PET-OMat-S (machine-learned potential) run on AlZn3 (R-3m), -3% biaxial strain in the (0001) plane finished: lowest ω_opt(Γ) (< 0 if imaginary) = 86.71 cm⁻¹
GGA-PBEsol run on ScGaN2 (R3m) finished: static εr = 12.2
r²SCAN run on Heusler TiCo2Al (Fm-3m) finished: average volume per atom = 12.2 Å3/atom
r²SCAN run on trigonal B4P3Sb (P3m1, #156), ε_[1-100] = +0.5%, uniaxial finished: lowest ω_opt(Γ) (< 0 if imaginary) = 110.5 cm⁻¹